| Compound | Case | Method | Remark | Average metal–NH bond length of surface μ_3-NH [Å] | Average Bader charge on surface NH groups coordinated to 3 metal atoms [e] | Average metal–NH$_2$ bond length of surface μ_2-NH$_2$ [Å] | Average Bader charge on surface NH$_2$ groups coordinated to 2 metal atoms [e] | Mean d(M–O_3c) at the surface [Å] | Mean Bader charge of 3-coordinate oxygen at the surface [e] |
|---|---|---|---|---|---|---|---|---|---|
| m-Hf$_{0.5}$Zr$_{0.5}$O$_2$ (-111) slab in vacuum (P21/c, 5 cation layers) | Hf and Zr in alternate planes, with 4 × (O replaced by NH) on each face per 44 Å² cell | r2SCAN+rVV10 | not checked against measurements | 2.26 | -1.25 | 2.29 | -0.64 | 2.11 | -1.33 |